Within HSE06+SOC, holes in ordered Ga$_{0.5}$Al$_{1.5}$O$_{3}$ (#148) is found to have a Seebeck coefficient at 900 K (doping 1e+18 per cm³) of 866 μV/K, a Seebeck coefficient at 900 K (doping 1e+19 per cm³) of 668 μV/K, a Seebeck coefficient at 900 K (doping 1e+20 per cm³) of 469 μV/K and a Seebeck coefficient at 900 K (doping 1e+21 per cm³) of 271 μV/K.
Holes in HfLa$_{2}$O$_{6}$Sr (#146) was studied in r2SCAN+SOC, where its Seebeck coefficient at 900 K (doping 1e+18 per cm³) equals 854 μV/K, its Seebeck coefficient at 900 K (doping 1e+19 per cm³) equals 655 μV/K, its Seebeck coefficient at 900 K (doping 1e+20 per cm³) equals 457 μV/K and its Seebeck coefficient at 900 K (doping 1e+21 per cm³) equals 259 μV/K.